First-principles data

formula; symmetry; case; method; remark; result; measured
VSnPtSe6; Cm; -; rVV10; -; magnetic moment per atom 0.15 Bohr magnetons per atom; -
magnesium oxide; Cm; -; GGA-PBEsol; -; theoretical electronic band gap 3.47 eV; MgO (Fm-3m): band gap = 7.7 eV (approximate)
Sc4ZrCu; P4/mmm; point defect O_i^0, 24-atom cell; r²SCAN; -; maximum displacement of a host atom from its unrelaxed position 0.187 Å; -
Mg3Zn4S2Se5; R3m; point defect V_Mg^0 (next to 1 S and 3 Se), 42-atom cell; GGA-PBEsol; doubtful: the moment doesn't fit the electron count, so bands are partly filled on this k-mesh; "net spin magnetic moment per cell 0.882 μB; maximum spin magnetic moment on a single atom 0.111 μB"; -
V3Au2; I4/mmm; (110) surface, 8.6 Å film; HISS; doubtful: it includes the strain energy of another functional's geometry; surface energy 1.83 J/m^2; -
NiAs-type scandium monotelluride; -; point defect W_Sc, 1 in 24; r²SCAN; -; substitutional energy 5.04 eV; -
Ni5Co5Cu; Cm; -; r²SCAN; doubtful: it includes the strain energy of another functional's geometry; ΔHf 0.02 eV per atom; -
ScZrAl; I4mm; Hf substituting for Zr, 1 in 9; GGA-PBEsol; -; near-Fermi-level density of states (DOS, window half-width ≈ 0.4 eV) 0.841 states/eV per atom; -